We ran r2SCAN on AgAl2CuHg4 (space group R-3m, No. 166) (remark: doubtful: it includes the strain energy of another functional's geometry) and found that its enthalpy of formation is 0.24 eV atom⁻¹.

We ran PET-OMat-S (machine-learned potential) on Au4In2PSb (space group I4/mmm, No. 139) and found that its enthalpy of formation is 0.00 eV atom⁻¹.

We ran PBEsol on Au3La2Sn6 (space group I4mm, No. 107) and found that its enthalpy of formation is -0.56 eV atom⁻¹.

We ran LDA on CaNb2S6 (space group C2/m, No. 12) (remark: doubtful: it includes the strain energy of another functional's geometry) and found that its enthalpy of formation is -1.14 eV atom⁻¹.

When V3CuN (space group Pm-3m) is calculated with PBEsol, the enthalpy of formation is -0.55 eV atom⁻¹.

We ran HSE06 on CoRu7 (space group Fm-3m, No. 225) (remark: doubtful: it includes the strain energy of another functional's geometry) and found that its enthalpy of formation is 0.29 eV atom⁻¹.

We ran PET-OMat-S (machine-learned potential) on Au2CdTe2 (space group P21/m, No. 11) and found that its enthalpy of formation is -0.06 eV atom⁻¹.

We ran r2SCAN+D3(BJ) on I4P3SbZn4 (space group Cm, No. 8) and found that its enthalpy of formation is -0.51 eV atom⁻¹.

When Cu6MgGe (space group Cmmm) (Cmmm order) is calculated with MS-B86bl (remark: doubtful: it includes the strain energy of another functional's geometry), the enthalpy of formation is -0.04 eV atom⁻¹.

We ran TM on Al3GaPd2Sc3 (space group P-6, No. 174) and found that its enthalpy of formation is -0.76 eV atom⁻¹.

We ran r2SCAN on La2SSb2Sc4 (space group Cm, No. 8) and found that its enthalpy of formation is -1.01 eV atom⁻¹.

When Hg3STe3Zn (space group R3m, No. 160) is calculated with LDA (remark: doubtful: it includes the strain energy of another functional's geometry), the enthalpy of formation is -0.16 eV atom⁻¹.

When Mo3S4TaTe4 (space group Pm, No. 6) is calculated with r2SCAN+D3(BJ), the enthalpy of formation is -0.67 eV atom⁻¹.

When BeSe2Te2Zn3 (space group Pmm2, No. 25) is calculated with SG4, the enthalpy of formation is -0.46 eV atom⁻¹.

When PtS4Zr (space group I41md, No. 109) is calculated with HSE06 (remark: doubtful: it includes the strain energy of another functional's geometry), the enthalpy of formation is -0.76 eV atom⁻¹.

When NbW3S7Se (space group P3m1) is calculated with r2SCAN+rVV10 (remark: doubtful: it includes the strain energy of another functional's geometry), the enthalpy of formation is -0.99 eV atom⁻¹.

We ran PET-OMat-S (machine-learned potential) on Nb7W (space group I4/mmm, No. 139) and found that its enthalpy of formation is 0.00 eV atom⁻¹.

We ran PET-OMat-S (machine-learned potential) on As2GeS2Te2 (space group Pmm2, No. 25) and found that its enthalpy of formation is 0.04 eV atom⁻¹.

We ran HSE06 on Ag4AuHf (space group F-43m, No. 216) (remark: doubtful: it includes the strain energy of another functional's geometry) and found that its enthalpy of formation is 0.10 eV atom⁻¹.

When TiMnTe4 (space group P-3m1) is calculated with LDA, the enthalpy of formation is -0.43 eV atom⁻¹.

When AlIn4NSb4 (space group R3m, No. 160) is calculated with PET-OMAD-S (machine-learned potential), the enthalpy of formation is 0.06 eV atom⁻¹.

We ran HSE06 on MgPb4Se2Te3 (space group I4mm, No. 107) and found that its enthalpy of formation is -0.59 eV atom⁻¹.

We ran rMS-RPBEl on Cl6HgMnNa2 (space group R3, No. 146) and found that its enthalpy of formation is -1.19 eV atom⁻¹.

We ran r2SCAN on PbTh (space group P4/mmm, No. 123) and found that its enthalpy of formation is -0.40 eV atom⁻¹.